crystal & system & method & remark & result \\
\hline
substrate-free HfO2 film 7 cation layers thick, cut parallel to the (011) plane of the non-polar Pbcn crystal & indices based on a 4.9 × 5.7 × 5.2 Å unit cell, bare surfaces & r2SCAN+rVV10 & not checked against measurements & mean surface M–(μ_2-O) bond distance 1.97 Å; average Bader charge of 2-fold coordinated surface O -1.25 e; mean surface M–(μ_3-O) bond distance 2.06 Å; average Bader charge of 3-fold coordinated surface O -1.31 e \\
a free-standing (110) film of 7 cation layers cut from tetragonal (P42/nmc) Hf0.5Zr0.5O2 & indexed on a 3.6 × 3.6 × 5.2 Å cell, Hf and Zr in alternate planes, bare & r2SCAN+rVV10 & not checked against measurements; the film left that phase as it relaxed, and what it became depends on the search & mean bond distance from O to its 2 nearest-neighbor cations at the surface where the vacuum level is higher 2.02 Å; mean Bader charge q_B of oxygen with 2 cation neighbours at the face where the vacuum level is higher -1.27 e; mean bond distance from O to its 3 nearest-neighbor cations at the surface where the vacuum level is higher 2.10 Å; mean Bader charge q_B of oxygen with 3 cation neighbours at the face where the vacuum level is higher -1.32 e \\